First-principles data

Gd3AlS6 (space group Cmc21)
functional: HSE06, on the structure from r2SCAN, of the electrons alone, at long wavelengths
birefringence magnitude: 0.045
refractive index: 2.352

Hf1 Mg1 N2 (space group R-3m, rhombohedral)
functional: r2SCAN, of the electrons alone, at long wavelengths
birefringence magnitude: 0.384
refractive index: 2.681

scheelite HfGeO4
functional: PBE0, of the electrons alone, at long wavelengths
birefringence magnitude: 0.051
refractive index: 2.024

Na2ZnGeO4 (space group Pc)
functional: r2SCAN, of the electrons alone, at long wavelengths
birefringence magnitude: 0.024
refractive index: 1.698

Nb2 P1 Rb1 S10 (space group Pc, monoclinic)
functional: HSEsol, of the electrons alone, at long wavelengths
birefringence magnitude: 0.516
refractive index: 2.206

Al1 Ga1 N2 (space group P3m1, trigonal)
functional: r2SCAN, of the electrons alone, at long wavelengths
birefringence magnitude: 0.031
refractive index: 2.182

Mg1 Te2 Zn1 (space group P-4m2, tetragonal)
functional: HSEsol, of the electrons alone, at long wavelengths
birefringence magnitude: 0.027
refractive index: 2.482

Cd1 Se4 Zn3 (space group P-43m, cubic)
functional: r2SCAN, of the electrons alone, at long wavelengths
birefringence magnitude: 0.000
refractive index: 2.538